Computed values

According to PBEsol on HSE06 geometries, a Li atom occupying a Mg lattice site in rocksalt magnesium monoxide (0 charge state, total spin 1/2, approximate point group C_4v) (remark: HSE06, which gave the structure, may spread the hole too far) has a spin population summed over all Li atoms of 0.00 electrons, a spin population summed over all Mg atoms of -0.02 electrons and a spin population summed over all O atoms of 1.02 electrons.
At the DD-PBE0 on HSE06 geometries level, the S-Li pair (S_O–Li_Zn) in wurtzite zinc monoxide (net charge 0, electron spin 1/2, roughly Cs local symmetry) (remark: this charge is never the stable one) shows a spin population summed over all Li atoms of 0.03 electrons, a spin population summed over all O atoms of 0.33 electrons, a spin population summed over all S atoms of 0.59 electrons and a spin population summed over all Zn atoms of 0.05 electrons.